Computed values

Within r²SCAN+rVV10, tetragonal In1 Sn1 in P4/mmm is found to have a bulk modulus B0 of 51 GPa. Within DFT (r2SCAN), rhombohedral B4 C2 Mo1 N2 Ti5 in R-3m is found to have a magnetic moment per atom of 0.00 μB per atom. trigonal ordered YTe0.75Se0.25 in P-3m1 (start: r²SCAN) was studied in G0W0@r²SCAN, where its hot-electron lifetime at 2 eV (G0W0) equals 4.4 fs, its electron inelastic mean free path λ at 2 eV in the G0W0 approximation equals 1.8 nm and its electron inelastic mean free path λ at 5 eV in the G0W0 approximation equals 0.5 nm. AlB2-type ScB2 in P6/mmm (spin-orbit: if heavy) was studied in anisotropic Eliashberg theory in r²SCAN, where its superconducting transition temperature from anisotropic Eliashberg theory in r2SCAN, including any correction for spin-orbit coupling equals 0.2 K. Within Meep, on r²SCAN with the gap of HSE06, monoclinic Ge7 N10 Sr1 in Pc is found to have a flat-lens zone efficiency at λ = 532 nm of 33 %. Within r²SCAN+rVV10, VTe4 in P4/mcc is found to have a maximum local magnetic moment of 1.83 μB, a saturation magnetization of 0.00 T and an energy change from FM to the most stable non-FM ordering of -56 meV per magnetic atom. Within DFT (r2SCAN), a (20-1)-oriented surface of monoclinic ordered Ge0.5Si0.5 in P2_1 is found to have a γ_surf of 1.34 J/m^2. Within r²SCAN+rVV10, AlTiN2 in P4/mmm is found to have a G-modulus of 206 GPa and a Young's modulus E of 498 GPa. Measurements on Ti0.5Al0.5N (alloy) find a Young's modulus of 450 GPa (film, approximate, sputtered coating, residual stress -1.5 GPa). CuBe4Si in F-43m (spin-orbit: if heavy) was studied in anisotropic Eliashberg theory in r²SCAN, where its superconducting transition temperature from anisotropic Eliashberg theory in r2SCAN, including any correction for spin-orbit coupling equals 4.8 K. Within DFT (r2SCAN), hexagonal CaO2 (calcium dioxide) in P-6m2 is found to have a computed bandgap energy of 2.56 eV. Within r²SCAN+rVV10, tetragonal ordered Mg0.5Zn0.5In in P4/mmm is found to have an enthalpy of formation of -0.01 eV/atom. CdAl2GeP4 in I-42m (temperature: 300, mass of: Ge, mass: 28.1) was studied in Boltzmann equation in r²SCAN, with Ge's mass set to 28.1, where its off-diagonal share of the phonon thermal conductivity at room temperature from r2SCAN Boltzmann transport with one atomic species assigned a different mass equals 0.47 %, its four-phonon scattering fraction for heat-carrying modes at room temperature from the Boltzmann transport equation with r2SCAN and an altered atomic mass for one element equals 7.2 %, its mean free path Λ50 at which the normalized cumulative κ_lat reaches 0.5 (r²SCAN BTE, one element's mass modified, T = 300 K) equals 360.3 nm, its BTE-calculated LTC along the a axis at room temperature using r2SCAN with one element assigned a different mass equals 21.82 W m⁻¹ K⁻¹, its phonon thermal conductivity along the b axis at room temperature from r²SCAN Boltzmann transport calculations with the mass of one atomic species modified equals 21.82 W m⁻¹ K⁻¹ and its r²SCAN Boltzmann transport lattice thermal conductivity κ_lat along c at room temperature with an artificial mass for one element equals 20.81 W m⁻¹ K⁻¹. Within DFT (r2SCAN), orthorhombic Al1 Li2 in Immm is found to have an enthalpy of formation of -0.11 eV/atom. orthorhombic F2 O2 Sn1 Zn1 in Pmma was studied in hybrid DFT (HSE06), where its computed Eg^dir equals 3.63 eV. orthorhombic Dy1 N2 Ta1 in Pnma was studied in hybrid DFT (HSE06) (remark: 4f levels left out), where its computed bandgap energy equals 0.00 eV. hexagonal Os7 Pr22 Th1 Tl4 in P6_3mc was studied in DFT (r2SCAN), where its D_calc equals 9.09 g/cm³, its formation energy ΔEcp relative to the most competing phases equals 24 meV atom⁻¹ and its density of states at the Fermi level equals 0.89 per eV per atom. Within DFT (r2SCAN), orthorhombic Ba2 O5 W1 in Pca2_1 is found to have a volume of 17.9 Å3/atom. triclinic Al1 Be2 F14 H4 In1 N1 Na2 Tl3 in P1 was studied in hybrid DFT (HSE06), where its computed bandgap energy equals 4.63 eV. Within DFT (r2SCAN), tetragonal Mn5 N5 Ni1 in P4/mmm is found to have a D_calc of 6.43 g/cm³, a formation energy ΔEcp relative to the most competing phases of 3 meV atom⁻¹, an atomisation energy per atom of 4.60 eV/atom and a density of states at the Fermi level of 0.21 per eV per atom. rhombohedral Bi1 Mg3 Sb5 in R3m was studied in r²SCAN+rVV10, where its volume equals 31.1 Å3/atom. rhombohedral Dy2 Ga8 Ni9 in R-3m was studied in DFT (r2SCAN), where its D_calc equals 9.01 g/cm³, its formation energy ΔEcp relative to the most competing phases equals -17 meV atom⁻¹ and its density of states at the Fermi level equals 0.51 per eV per atom. monoclinic Ag1 As2 in P2_1/c was studied in DFT (r2SCAN), where its bulk modulus B0 equals 56 GPa. tetragonal Mn3 P1 in I4mm was studied in DFT (r2SCAN), where its D_calc equals 6.33 g/cm³, its formation energy ΔEcp relative to the most competing phases equals 213 meV atom⁻¹, its atomisation energy per atom equals 3.47 eV/atom and its density of states at the Fermi level equals 0.63 per eV per atom. Experimentally, Mn3 P1 (I-4) has a density of 6.7 g/cm³. Within DFT (r2SCAN), Ti4Be2C5 in R-3m is found to have a volume of 9.4 Å3/atom.